Within PBE0@PBE, cubic perovskite calcium zirconate (at 3 gigapascals) is found to have a computed smallest direct gap of 6.364 eV.

ScAl₃N₄ (Pm-3m, #221) (+3% [110] uniaxial strain) was studied in r2SCAN0, where its computed smallest direct gap equals 4.257 eV.

monoclinic NaOH (P21/m) (+1.6% uniaxial strain along [001], other dimensions held) was studied in PBE, where its computed smallest direct gap equals 2.799 eV.

Within LDA, germanium carbide (P6₃/mmc, #194) is found to have a computed smallest direct gap of 0.410 eV.

Zr₃HfO₈ (P-43m, #215) was studied in GW (G0W0 from PBEsol), where its computed smallest direct gap equals 5.783 eV.

CuAlF₄ (Cmmm, #65) (at 2 gigapascals) was studied in GW (G0W0 from LDA), where its computed smallest direct gap equals 3.460 eV.

CuPt-ordered Ga₂PAs (R3m, #160) was studied in GW (G0W0 from LDA), where its computed smallest direct gap equals 1.179 eV. As measured, GaP0.5As0.5 (alloy, F-43m) has a smallest direct gap of 2.04 eV (polycrystal, 1e+17 carriers per cm³, 300 K, electroreflectance).

Within PBEsol, BiAsO4 (I-4) (at 0.5 GPa) is found to have a computed smallest direct gap of 3.384 eV.

4H-zinc sulfide (+1.5% isotropic strain within the (0001) plane) was studied in PBEsol, where its computed smallest direct gap equals 2.001 eV. When unstrained ZnS (4H, P63mc) is measured, the band gap is 3.85 eV.

Sn₂HfTiO₆ (I4mm, #107) was studied in RPBE, where its computed smallest direct gap equals 2.213 eV.

BaHgF₄ (R-3m, #166) (at 8 gigapascals) was studied in GW (G0W0 from PBE), where its computed smallest direct gap equals 4.948 eV.

Within GW (G0W0 from PBE), NaLiClBr (R3m, #160) (-1.5% [0001] uniaxial strain) is found to have a computed smallest direct gap of 7.085 eV.